First-principles data

hybrid DFT (HSE06) run on BaSrZn6In in P-3m1, P-3m1 order with 100% unlike pairs (remark: doubtful: it includes the strain energy of another functional's geometry) finished: formation energy = -0.19 eV/atom
rSCAN run on orthorhombic cesium copper bromide (CsCu2Br3) in Cmcm, orthorhombic (remark: doubtful: it includes the strain energy of another functional's geometry) finished: formation energy = -1.01 eV/atom
r2SCAN+rVV10 run on monoclinic MgGeO2 in Cm, monoclinic finished: formation energy = -2.00 eV/atom
PBEsol+D3(BJ) run on tetragonal B2PN in I-42d, tetragonal finished: formation energy = -0.56 eV/atom
SCAN+rVV10 run on tetragonal rubidium osmium sulfide (Rb3OsS4) in I4/mmm, tetragonal (remark: doubtful: it includes the strain energy of another functional's geometry) finished: formation energy = -0.70 eV/atom
DFT (PBEsol) run on Mn2Ge in P-62m finished: formation energy = -0.05 eV/atom
DFT (r2SCAN) run on orthorhombic Nb-Sn compound NbSn2 in Fddd, orthorhombic finished: formation energy = -0.12 eV/atom
TM run on Sc2TiN3 in Cmcm (remark: doubtful: it includes the strain energy of another functional's geometry) finished: formation energy = -1.95 eV/atom
RPA@r2SCAN run on rhombohedral aluminum indium sulfide (AlInS3) in R3m, rhombohedral finished: formation energy = -1.06 eV/atom
DFT (r2SCAN) run on cubic V-Ga-Fe compound V6GaFe in Pm-3, cubic finished: formation energy = -0.15 eV/atom
DFT (PBEsol) run on rhombohedral CaSr2AsPO8 in R3m, rhombohedral finished: formation energy = -2.60 eV/atom
DFT (r2SCAN) run on TiAu4Zn3 in I4/mmm (remark: doubtful: it includes the strain energy of another functional's geometry) finished: formation energy = -0.26 eV/atom
DFT (r2SCAN) run on rhombohedral cesium ruthenium oxide (CsRuO3) in R-3m, rhombohedral finished: formation energy = -1.35 eV/atom
MACE-MPA-0 (machine-learned potential) run on orthorhombic Hf2TiWCrN5 in Imm2, orthorhombic finished: formation energy = -1.19 eV/atom
OFR2 run on orthorhombic barium ruthenium nitride (BaRuN3) in Pmc21, orthorhombic finished: formation energy = -0.38 eV/atom
vdW-DF2 run on triclinic AgSb2Cl12 in P-1, triclinic finished: formation energy = -0.73 eV/atom